Calculated properties

At the DFT-PBEsol level, TaAlMg$_2$O$_6$ in R3, no. 146 (remark: doubtful) shows a conduction-band effective mass of 2.39 m0. At the r²SCAN+D3(BJ) level, C$_{12}$H$_8$N$_2$Te$_4$ in P$\bar{1}$, no. 2 ((001) biaxial strain, ε = +2%) shows a DOS within ~0.4 eV of E$_F$ of 0.085 states/eV per atom, an E$_{strain}$ of 0.599 meV per atom and a ⟨σ$_∥$⟩ (tension positive) of 0.410 GPa. According to PET-OMAD-S (machine-learned potential), Lu$_4$AsTe$_3$ in Cmmm, no. 65 has a minimum optical phonon frequency ω$_{min}$ at the Γ point (imaginary modes negative) of 20.08 cm⁻¹. According to SevenNet-0+D3(BJ) (machine-learned potential), Y4HfZr3O14 in R-3m has a minimum optical phonon frequency ω$_{min}$ at the Γ point (imaginary modes negative) of 20.20 cm⁻¹. At the DFT-PBEsol level, Pd$_6$MnTa in P4/mmm, no. 123 shows a mean atomic volume of 14.6 Å^3/atom. According to PET-OMat-S (machine-learned potential), Mo$_2$P$_3$ in C2/m, no. 12 has a bulk elastic modulus of 78 GPa. According to DFT-r2SCAN, tetragonal perovskite potassium manganese fluoride in I4/mcm, no. 140 (uniaxial strain ∥ [001]: +3%, transverse dimensions constant) (remark: not the ground state) has a net magnetic moment μ of 1.00 Bohr magnetons per atom. According to r²SCAN+D3(BJ), Hf2SnS4Se2 in P3m1 (at 1 GPa) has a conduction-band effective mass of 0.48 m0. At the MACE-MPA-0 (machine-learned potential) level, Au6InAl in P4/mmm shows an elastic constant C$_{44}$ of 5.59 GPa, an isotropic Poisson ratio (VRH) of 0.472, an isotropic aggregate V$_P$ of 2.833 km/s, a v$_t$ (polycrystal) of 0.653 km/s and a Debye temperature (elastic) of 84.64 K. At the PET-MAD-S 1.6 (machine-learned potential) level, ZnMgSe$_2$ in P3m1, no. 156 (remark: without LO-TO splitting) shows an ω$_{max}$(Γ) of 294 cm⁻¹. At the DFT-PBEsol level, WRu3O8 in C2/m (at 5 GPa) shows a mean atomic volume of 10.4 Å^3/atom. According to DFT-HSE06, ScSrS$_2$ in P4/mmm, no. 123 has a DOS within ~0.4 eV of E$_F$ of 0.363 states/eV per atom.